DFT results

second intermediate on the aqueous HF + H3O⁺ pathway for breaking the In-O bond of the In(OH)2(H2O)-OIn(OH)2(H2O) cluster representing In2O3, 3 further explicit waters, etchant at 1 mol/L, its parts already together, a path on which the metal first binds the new group; at this point: with the bond whole and a new group other than water on the metal
functional: ωB97M-V/SMD//B3LYP-D4
In-O Wiberg bond order (bond to the leaving group): 0.17
net atomic charge of the indium centre from intrinsic atomic orbitals: 1.61 e
partial charge on the leaving oxygen from intrinsic atomic orbital analysis: -0.69 e
In–F Wiberg index for the newly created bond: 0.44